1. GaAs, Mg–Li complex (Mg(Ga)–Li(i)), charge 0, atom: Li with 4 As at 2.48 to 2.51 Å, 1 Mg at 2.89 Å and 5 Ga at 2.89 to 2.92 Å, part of the defect: PBEsol ΔSCF on r2SCAN geometries (remark: such values missed their lab check, which had only other elements; one k-point can split like atoms by about 0.3 eV; less sure, as charge may have moved towards the hole) Li 1s core-level shift with respect to Li_Ga in the -2 charge state 2.43 eV
2. wurtzite GaN [P63mc], Li on Ga's site next to S on N's site, charge -1, atom: Li with 3 N at 1.96 to 1.97 Å and 1 S at 2.22 Å, part of the defect: HSE06 ΔSCF on r2SCAN geometries (remark: such values missed their lab check, which had only other elements) Li 1s core-level shift with respect to Li_Ga in the -2 charge state 0.53 eV
3. m-HfO2, Sn–Li complex (Sn(Hf)–Li(i)), charge +1, atom: Li with 5 O at 1.83 to 2.22 Å, 1 Sn at 2.41 Å and 1 Hf at 2.62 Å, part of the defect: HSE06 ΔSCF on r2SCAN geometries (remark: such values missed their lab check, which had only other elements) Li 1s core-level shift with respect to Li_Hf in the -3 charge state 1.16 eV